Sr4CaMg4Co3P8O32 (space group P1)
functional: r²SCAN+U
incompressibility: 88 GPa

Pt4Sc5Si6 (space group Immm)
functional: r²SCAN
incompressibility: 146 GPa

RhSn11O24 (space group Pmmm)
functional: r²SCAN
incompressibility: 211 GPa

Cu3Er3Sb4 (space group I-43d)
functional: r²SCAN
incompressibility: 86 GPa

α-VBiPbO5
functional: r²SCAN
incompressibility: 23 GPa

SnAg2Cl6 (space group R-3)
functional: r²SCAN+rVV10
incompressibility: 20 GPa

Zr2NaCl6F2 (space group Immm)
functional: r²SCAN+rVV10
incompressibility: 25 GPa

ZrCrAgS4 (space group Imma)
functional: r²SCAN
incompressibility: 80 GPa

In2ZnAg2S5 (space group I-42d)
functional: r²SCAN
incompressibility: 63 GPa

Ca4Zr3TaV8O32 (space group I-42m)
functional: r²SCAN
incompressibility: 153 GPa

HfBi24Sb7Se48 (space group Cm)
functional: r²SCAN+rVV10
incompressibility: 30 GPa

GaCr3N (space group P-4m2)
functional: r²SCAN
incompressibility: 128 GPa

Al4TiO8 (space group C2/m)
functional: r²SCAN
incompressibility: 186 GPa

Hf5MoN6 (space group C2/m)
functional: GGA-PBEsol
incompressibility: 292 GPa

Al4NiCa (space group Cmcm)
functional: r²SCAN
incompressibility: 81 GPa

Pd5Si (space group C2/m)
functional: GGA-PBEsol
incompressibility: 197 GPa